{"formula": "clean Ru(0001)", "case": "reaction PhPO3H2 → C6H6O3P* + H* (by O-H scission; PhPO3H2 = phenylphosphonic acid), 1.01 nm² cell", "xc": "r2SCAN+rVV10", "remark": "not checked against measurements", "E(adsorbed products) − E(separated reactants) [eV]": -5.06}
{"formula": "a-WO₃ with 4.1 OH/nm² (W native oxide model)", "case": "reaction O-H* + MoF6 → O-MoF5* + HF, 1.46 nm² cell", "xc": "rev-vdW-DF2//r2SCAN+rVV10", "remark": "not checked against measurements; one patch of a glass that a learned potential made", "reaction energy from the separated reactants to the separated products [eV]": -0.25}
{"formula": "elementary step CCCH₂CHO* + * → CH₂CHO* + C2* on W(110)", "xc": "RPBE//rev-vdW-DF2", "remark": "not checked against measurements", "Δ_rE for separately adsorbed species [eV]": -0.41}
{"formula": "Si(100)-(2×1), with one Cl on each dimer atom", "case": "reaction SiH3Cl → SiH3* + Cl* (opening one of the surface's Si-Si bonds), 1.18 nm² cell", "xc": "ωB97M-V//r2SCAN+rVV10", "remark": "not checked against measurements", "E(adsorbed products) − E(separated reactants) [eV]": 1.41}
{"formula": "pristine (100) surface of TiN", "case": "reaction [C5H4N]* + Ru(chd)(CO)3 → [C5H4N]Ru(chd)(CO)2* + CO (Ru(chd)(CO)3 = tricarbonyl(1,3-cyclohexadiene)ruthenium) at a full inhibitor layer of pyridine (bound by pyridine → C5H4N* + ½ H2; 4.5 per nm²), less one molecule per cell,, 1.78 nm² cell", "xc": "optB88-vdW//r2SCAN+rVV10", "remark": "not checked against measurements; a spectator ligand has slipped on or left its metal; other bonds change too", "E(adsorbed products) − E(separated reactants) [eV]": 0.53, "reaction energy from the separated reactants to the separated products [eV]": 0.74}
{"formula": "Ta(CH₃)Cl(ads) → Ta(CH₃)(ads) + Cl(ads) on ε-TaN(10-11) (N termination)", "xc": "rev-vdW-DF2", "remark": "this method puts whole depositions too far uphill", "Δ_rE for separately adsorbed species [eV]": 0.15}
{"formula": "dried amorphous SiO₂ with 1.4 × 10¹⁴ free OH/cm² and strained, exposed surface Si", "case": "reaction Ge2H6 → GeH3* + GeH3* (opening one of the surface's Si-O bonds), 1.45 nm² cell", "xc": "rev-vdW-DF2//r2SCAN+rVV10", "remark": "not checked against measurements; one patch of a glass that a learned potential made; the slab has a lower form", "E(adsorbed products) − E(separated reactants) [eV]": -0.50}
{"formula": "amorphous Si₃N₄ with surface densities of 4.3 NH₂ and 4.3 NH per nm²", "case": "reaction NH2* + pyrrole → NC4H4* + NH3, 1.16 nm² cell", "xc": "ωB97M-V//r2SCAN+rVV10", "remark": "not checked against measurements; its edge-sharing tetrahedra may be unusually reactive; one patch of a glass that a learned potential made; the slab has a lower form", "E(adsorbed products) − E(separated reactants) [eV]": -0.60, "reaction energy from the separated reactants to the separated products [eV]": -0.40, "desorption energy E_des of the gas-phase product [eV]": 0.21}
{"formula": "reaction Ir(C2H4)(Cp)* → Ir(C2H4)* + (Cp)* on Ir(111)", "xc": "r2SCAN+rVV10//rev-vdW-DF2", "remark": "this method puts whole depositions too far uphill", "Δ_rE for separately adsorbed species [eV]": -0.41}
{"formula": "CH₃C(CH)N* → CH₂C(CH)N* + H* on Mo(111)", "xc": "RPBE//rev-vdW-DF2", "remark": "not checked against measurements", "Δ_rE for separately adsorbed species [eV]": 0.36}
{"formula": "fluorinated monoclinic ZrO2(-111), with 18.0 F per nm²", "case": "etch step *ZrF4 + HF(g) → *ZrF4-F + H (on 1 O) (HF splitting its H-F bond), at a site with one Zr that starts bonded to O at 1.97, O at 1.99, O at 2.24, F at 2.02, F at 2.07, F at 2.16 and F at 2.36 Å, 1.33 nm² cell", "xc": "rev-vdW-DF2//r2SCAN+rVV10", "remark": "not checked against measurements; the product is barely a minimum; the surface is metastable, as it has a lower form", "reaction energy ΔE_r (product relative to isolated reactants) [eV]": 0.56}
{"formula": "Cl-terminated Si(001)-(2×1) under +3.0% biaxial strain", "case": "reaction Ge (second layer) + Si (top layer) → Ge (top layer) + Si (second layer) (direct exchange between the top two layers; the two bonded atoms swap places directly, with no adatom or vacancy to help), 2.51 nm² cell", "xc": "rev-vdW-DF2//r2SCAN+rVV10", "remark": "not checked against measurements", "reaction energy, E(products) − E(reactants) [eV]": 0.32}